At the DFT (r2SCAN) level, tetragonal VNiIr2 in P4/mmm, no. 123 shows a V atomic magnetic moment μ(V) of -0.36 μB, a Ni atomic magnetic moment μ(Ni) of 0.37 μB and an Ir atomic magnetic moment μ(Ir) of 0.20 μB.

At the DFT (r2SCAN) level, monoclinic KNaAgF6 in C2, no. 5 shows an Ag atomic magnetic moment μ(Ag) of 0.38 μB.

According to DFT (r2SCAN), URuSb in P-62m has a U atomic magnetic moment μ(U) of 2.19 μB.

At the DFT (r2SCAN) level, rhombohedral CuTiS2 in R3m, no. 160 shows a Ti atomic magnetic moment μ(Ti) of 0.57 μB.

According to DFT (r2SCAN), tetragonal MnPt6Sn in P4/mmm, no. 123 has a Mn atomic magnetic moment μ(Mn) of 4.14 μB.

According to r2SCAN+U, MgCoSn2V3(PO4)6 in P1 has a Co atomic magnetic moment μ(Co) of 2.60 μB.

According to DFT (r2SCAN), Li2CuUS4 in P2/m has a Cu atomic magnetic moment μ(Cu) of -0.18 μB and a U atomic magnetic moment μ(U) of 1.40 μB.

According to DFT (r2SCAN), ScFeBC in P4/nmm has a Sc atomic magnetic moment μ(Sc) of -0.04 μB, a Fe atomic magnetic moment μ(Fe) of 2.10 μB, a B atomic magnetic moment μ(B) of -0.05 μB and a C atomic magnetic moment μ(C) of 0.04 μB.